Simulation summary

gas-phase dissociative electron attachment e⁻ + InHEt2 → InHEt + C2H5⁻ | ωB97M-V//ωB97X-D3(BJ) (remark: not checked against measurements) | thermodynamic energy threshold E_thr at 0 K 2.72 eV
reaction Ag(C₂H₄)(g) + e⁻ → Ag⁻(g) + C₂H₄⁺(g) + e⁻ | PBE0-D3(BJ)//ωB97X-D3(BJ) (remark: not checked against measurements) | thermodynamic energy threshold E_thr at 0 K 9.19 eV
the gas-phase ion-pair formation e⁻ + IrF6 → IrF5⁺ + F⁻ + e⁻ | PBE0-D3(BJ)//ωB97X-D3(BJ) (remark: not checked against measurements) | thermodynamic energy threshold E_thr at 0 K 11.80 eV
gas-phase dissociative electron attachment e⁻ + Ag(PMe3) → Ag⁻ + PMe3 | B2GP-PLYP-D3(BJ)//ωB97X-D3(BJ) (remark: not checked against measurements) | thermodynamic energy threshold E_thr at 0 K -0.60 eV
gas-phase ion-pair formation e⁻ + BHMe2 → BMe2⁺ + H⁻ + e⁻ | PBE0-D3(BJ)//ωB97X-D3(BJ) (remark: not checked against measurements) | thermodynamic energy threshold E_thr at 0 K 9.72 eV
Hf(NH₃)⁺ + Cl + 2e⁻ channel in electron ionization of gaseous HfCl(NH₃) | B2GP-PLYP-D3(BJ)//ωB97X-D3(BJ) (remark: not checked against measurements; spin-contaminated) | thermodynamic energy threshold E_thr at 0 K 10.94 eV
gas-phase dissociative ionization e⁻ + SeMe(NHMe) → Se(NHMe) + CH3⁺ + 2 e⁻ | CCSD(T)//ωB97X-D3(BJ) (remark: not checked against measurements) | thermodynamic energy threshold E_thr at 0 K 12.10 eV
ZrClBr₂⁺ + Cl + 2e⁻ channel in electron ionization of gaseous ZrCl₂Br₂ | CCSD(T)//ωB97X-D3(BJ) (remark: not checked against measurements) | thermodynamic energy threshold E_thr at 0 K 12.63 eV
the gas-phase dissociative ionization e⁻ + SbHF → SbH + F⁺ + 2 e⁻ | r2SCAN-D4//ωB97X-D3(BJ) (remark: not checked against measurements) | thermodynamic energy threshold E_thr at 0 K 21.73 eV
electron-impact fragmentation of RuOCl₃ gas into the cation RuCl₃⁺ and the atomic anion O⁻ | B2GP-PLYP-D3(BJ)//ωB97X-D3(BJ) (remark: not checked against measurements) | thermodynamic energy threshold E_thr at 0 K 12.51 eV
gas-phase ion-pair formation e⁻ + GaMe2 → GaMe⁺ + CH3⁻ + e⁻ | ωB97M-V//ωB97X-D3(BJ) (remark: not checked against measurements) | thermodynamic energy threshold E_thr at 0 K 9.13 eV
gas-phase dissociative electron attachment e⁻ + SiF2(NHtBu) → SiF2 + NHtBu⁻ | B2GP-PLYP-D3(BJ)//ωB97X-D3(BJ) (remark: not checked against measurements) | thermodynamic energy threshold E_thr at 0 K 1.66 eV